First-principles data

[r2SCAN+rVV10] α-cristobalite SiO₂(101) terminated by 4.9 non-geminal single silanol groups per nm², reaction O-H* + O-BCl2* → (O)2BCl* + HCl (later ligand exchange; following O-H* + BCl3 → O-BCl2* + HCl; the grafted B is bonded to one O of the surface), 1.63 nm² cell: transition-state interatomic distance of the H–Cl bond made in the reaction = 1.93 Å, transition-state interatomic distance of the B–O bond made in the reaction = 1.49 Å, transition-state interatomic distance of the O–H bond broken in the reaction = 1.03 Å, transition-state interatomic distance of the B–Cl bond broken in the reaction = 1.97 Å, lower bound on the TS imaginary frequency = 38 1/cm